First-principles data

With r2SCAN+rVV10, we obtain for C20H20F6PS12 in P1, no. 1 an imaginary part of the interband dielectric function at 3 eV of 1.7 and an imaginary part of the interband dielectric function at 5 eV of 1.4. Calculations on Al16Pd3Y4 in P4/mmm, no. 123 with r2SCAN yield an imaginary part of the interband dielectric function at 3 eV of 20 and an imaginary part of the interband dielectric function at 5 eV of 8.2. Calculations on Sn6PdBa in P4/mmm, no. 123 with r2SCAN yield an imaginary part of the interband dielectric function at 0.5 eV of 64, an imaginary part of the interband dielectric function at 0.75 eV of 49, an imaginary part of the interband dielectric function at 1 eV of 31, an imaginary part of the interband dielectric function at 1.25 eV of 33, an imaginary part of the interband dielectric function at 1.5 eV of 34 and an imaginary part of the interband dielectric function at 2 eV of 28. Calculations on ordered Ta0.9375Nb0.0625 in Cmmm, no. 65 with r2SCAN yield an imaginary part of the interband dielectric function at 0.5 eV of 13, an imaginary part of the interband dielectric function at 0.75 eV of 6.2, an imaginary part of the interband dielectric function at 1 eV of 6.1, an imaginary part of the interband dielectric function at 1.25 eV of 7.2, an imaginary part of the interband dielectric function at 1.5 eV of 7.0 and an imaginary part of the interband dielectric function at 2 eV of 5.8. With r2SCAN, we obtain for Pd4MgSc3 in R-3m, no. 166 an imaginary part of the interband dielectric function at 3 eV of 5.8 and an imaginary part of the interband dielectric function at 5 eV of 13. With r2SCAN, we obtain for AlLa12Si5 in Immm, no. 71 an imaginary part of the interband dielectric function at 3 eV of 12 and an imaginary part of the interband dielectric function at 5 eV of 6.7. Calculations on Zn4Pt13La6 in Im-3m, no. 229 with r2SCAN yield an imaginary part of the interband dielectric function at 3 eV of 13 and an imaginary part of the interband dielectric function at 5 eV of 9.2. Calculations on Ag2BaCl6 in Immm, no. 71 with r2SCAN+rVV10 yield an imaginary part of the interband dielectric function at 3 eV of 0.70 and an imaginary part of the interband dielectric function at 5 eV of 0.08. Calculations on MoTiAs in P-62m, no. 189 with r2SCAN yield an imaginary part of the interband dielectric function at 0.5 eV of 29, an imaginary part of the interband dielectric function at 0.75 eV of 27, an imaginary part of the interband dielectric function at 1 eV of 25, an imaginary part of the interband dielectric function at 1.25 eV of 27, an imaginary part of the interband dielectric function at 1.5 eV of 28 and an imaginary part of the interband dielectric function at 2 eV of 35. Calculations on Ni3Mn in Pmmm, no. 47 with r2SCAN yield an imaginary part of the interband dielectric function at 3 eV of 14 and an imaginary part of the interband dielectric function at 5 eV of 7.2. Calculations on Zn3Rh2Ca in P6/mmm, no. 191 with r2SCAN yield an imaginary part of the interband dielectric function at 3 eV of 9.9 and an imaginary part of the interband dielectric function at 5 eV of 5.6. Calculations on TaTi2C2 in C2/c, no. 15 with r2SCAN yield an imaginary part of the interband dielectric function at 0.5 eV of 38, an imaginary part of the interband dielectric function at 0.75 eV of 27, an imaginary part of the interband dielectric function at 1 eV of 22, an imaginary part of the interband dielectric function at 1.25 eV of 19, an imaginary part of the interband dielectric function at 1.5 eV of 18 and an imaginary part of the interband dielectric function at 2 eV of 19. Calculations on CrNb2Si2 in P4/mbm, no. 127 with r2SCAN yield an imaginary part of the interband dielectric function at 0.5 eV of 32, an imaginary part of the interband dielectric function at 0.75 eV of 24, an imaginary part of the interband dielectric function at 1 eV of 29, an imaginary part of the interband dielectric function at 1.25 eV of 31, an imaginary part of the interband dielectric function at 1.5 eV of 31 and an imaginary part of the interband dielectric function at 2 eV of 23. With r2SCAN, we obtain for HgYb in Pm-3m, no. 221 an imaginary part of the interband dielectric function at 3 eV of 8.5 and an imaginary part of the interband dielectric function at 5 eV of 4.0. Calculations on CuLaCaSi3 in Fmmm, no. 69 with r2SCAN yield an imaginary part of the interband dielectric function at 0.5 eV of 19, an imaginary part of the interband dielectric function at 0.75 eV of 18, an imaginary part of the interband dielectric function at 1 eV of 17, an imaginary part of the interband dielectric function at 1.25 eV of 12, an imaginary part of the interband dielectric function at 1.5 eV of 14 and an imaginary part of the interband dielectric function at 2 eV of 15. With r2SCAN+rVV10, we obtain for La4GeTe2Se in P2/m, no. 10 an imaginary part of the interband dielectric function at 3 eV of 5.7 and an imaginary part of the interband dielectric function at 5 eV of 9.3. Calculations on RhNiLaCa in Amm2, no. 38 with r2SCAN yield an imaginary part of the interband dielectric function at 0.5 eV of 57, an imaginary part of the interband dielectric function at 0.75 eV of 53, an imaginary part of the interband dielectric function at 1 eV of 40, an imaginary part of the interband dielectric function at 1.25 eV of 28, an imaginary part of the interband dielectric function at 1.5 eV of 23 and an imaginary part of the interband dielectric function at 2 eV of 19. Calculations on ScRhZn11 in C2/m with r2SCAN yield an imaginary part of the interband dielectric function at 3 eV of 20 and an imaginary part of the interband dielectric function at 5 eV of 6.5. Calculations on Ga4AuAg3Ca2 in P-4m2, no. 115 with r2SCAN yield an imaginary part of the interband dielectric function at 3 eV of 4.1 and an imaginary part of the interband dielectric function at 5 eV of 5.3. Calculations on InAg2Sc2 in P4/mbm, no. 127 with r2SCAN yield an imaginary part of the interband dielectric function at 0.5 eV of 42, an imaginary part of the interband dielectric function at 0.75 eV of 37, an imaginary part of the interband dielectric function at 1 eV of 37, an imaginary part of the interband dielectric function at 1.25 eV of 21, an imaginary part of the interband dielectric function at 1.5 eV of 18 and an imaginary part of the interband dielectric function at 2 eV of 19. Calculations on TlPdLa in P-62m, no. 189 with r2SCAN yield an imaginary part of the interband dielectric function at 3 eV of 13 and an imaginary part of the interband dielectric function at 5 eV of 7.8. Calculations on GaIrNiHf in F-43m, no. 216 with r2SCAN yield an imaginary part of the interband dielectric function at 0.5 eV of 75, an imaginary part of the interband dielectric function at 0.75 eV of 92, an imaginary part of the interband dielectric function at 1 eV of 55, an imaginary part of the interband dielectric function at 1.25 eV of 13, an imaginary part of the interband dielectric function at 1.5 eV of 12 and an imaginary part of the interband dielectric function at 2 eV of 15. With r2SCAN, we obtain for SnPd6Li5 in Cmmm, no. 65 an imaginary part of the interband dielectric function at 0.5 eV of 89, an imaginary part of the interband dielectric function at 0.75 eV of 55, an imaginary part of the interband dielectric function at 1 eV of 34, an imaginary part of the interband dielectric function at 1.25 eV of 28, an imaginary part of the interband dielectric function at 1.5 eV of 19 and an imaginary part of the interband dielectric function at 2 eV of 14. Calculations on Ir19Ca5P12 in P-62m, no. 189 with r2SCAN yield an imaginary part of the interband dielectric function at 0.5 eV of 42, an imaginary part of the interband dielectric function at 0.75 eV of 38, an imaginary part of the interband dielectric function at 1 eV of 28, an imaginary part of the interband dielectric function at 1.25 eV of 24, an imaginary part of the interband dielectric function at 1.5 eV of 20 and an imaginary part of the interband dielectric function at 2 eV of 17. Calculations on AuSrSb in P-6m2, no. 187 with r2SCAN+rVV10 yield an imaginary part of the interband dielectric function at 3 eV of 9.3 and an imaginary part of the interband dielectric function at 5 eV of 6.3. Calculations on InZnAgY in F-43m, no. 216 with r2SCAN yield an imaginary part of the interband dielectric function at 3 eV of 13 and an imaginary part of the interband dielectric function at 5 eV of 6.0. Calculations on La2Pd4AuAs3 in P-4m2 with r2SCAN yield an imaginary part of the interband dielectric function at 3 eV of 11 and an imaginary part of the interband dielectric function at 5 eV of 7.9. With r2SCAN, we obtain for Ca5Si4 in C2/m, no. 12 an imaginary part of the interband dielectric function at 3 eV of 13 and an imaginary part of the interband dielectric function at 5 eV of 6.1. With r2SCAN, we obtain for SnPt4Y2Si3 in P-4m2, no. 115 an imaginary part of the interband dielectric function at 0.5 eV of 40, an imaginary part of the interband dielectric function at 0.75 eV of 20, an imaginary part of the interband dielectric function at 1 eV of 14, an imaginary part of the interband dielectric function at 1.25 eV of 15, an imaginary part of the interband dielectric function at 1.5 eV of 14 and an imaginary part of the interband dielectric function at 2 eV of 17. With r2SCAN, we obtain for SrAg3Sn in Cm an imaginary part of the interband dielectric function at 3 eV of 7.9 and an imaginary part of the interband dielectric function at 5 eV of 4.0. With r2SCAN, we obtain for Cu3Mg2Sc2 in R-3m, no. 166 an imaginary part of the interband dielectric function at 0.5 eV of 86, an imaginary part of the interband dielectric function at 0.75 eV of 58, an imaginary part of the interband dielectric function at 1 eV of 47, an imaginary part of the interband dielectric function at 1.25 eV of 30, an imaginary part of the interband dielectric function at 1.5 eV of 17 and an imaginary part of the interband dielectric function at 2 eV of 12. With r2SCAN+rVV10, we obtain for mercury(II) sulfide in P4_2/mnm, no. 136 an imaginary part of the interband dielectric function at 3 eV of 5.0 and an imaginary part of the interband dielectric function at 5 eV of 6.8.